Simulation summary

r²SCAN-D4//ωB97X-D3(BJ) gives the abstraction reaction TaF5 + SiCl3 → TaF4 + SiCl3F in the gas phase (remark: the same calculation in ωB97M-V missed its lab check on transition metals' reaction enthalpies; strong spin-orbit coupling is left out) a reaction enthalpy at 298 K of -43.2 kJ/mol.
r²SCAN with a full core hole gives an O atom (neighbours Ga at 1.89 Å (which has 6 O), In at 2.11 Å (5 O), In at 2.26 Å (4 O); 2.88 Å from the defect) at an O vacancy (charge 0; the missing O was bonded to 2 In and 1 Ga; nearest metals Ga at 1.7 Å, In at 1.9 Å, In at 2.7 Å, In at 3.5 Å and In at 3.6 Å) in InGaZnO4 in the amorphous phase (1 eV broadening, energies calibrated against the measured ZnO peak) (remark: not checked against measurements; a learned potential made the glass) a peak cross-section of the O K-edge absorption (1st of 3 peaks) of 0.44 Mb, a peak cross-section of the O K-edge absorption (2nd of 3 peaks) of 1.12 Mb and a peak cross-section of the O K-edge absorption (3rd of 3 peaks) of 0.78 Mb.
CCSD(T)//ωB97X-D3(BJ) predicts that the unimolecular gas-phase decomposition of SbCl3(OH2) to SbCl3 + H2O (remark: not checked against measurements) has a bond dissociation energy at 0 K of 0.26 eV.
transition-state theory on RPBE-D3(0) on r²SCAN+rVV10 geometries gives CO2/h-BN (single molecule, free-standing monolayer, vacancy of one N and its three neighbours, 6 rim atoms replaced by O) (remark: not checked against measurements; rough, by a factor of ten or more; no tunnelling) a log10 of the rate of crossing the barrier through the sheet in s⁻¹ (per opening, from the gas at 1 bar, 25 °C) of -6.7 and a log10 of the rate of crossing the barrier through the sheet in s⁻¹ (per opening, from the gas at 1 bar, 400 °C) of 0.0.